We ran r²SCAN+rVV10 on a neutral phosphorus-site vacancy (4-fold site) in InBP2 (space group R3m) (28-atom cell) and found that its density of states within about 0.4 eV of the Fermi energy is 0.122 states/eV per atom. We ran r2SCAN meta-GGA on Mg10InAs (space group Amm2) and found that its density of states within about 0.4 eV of the Fermi energy is 0.371 states/eV per atom.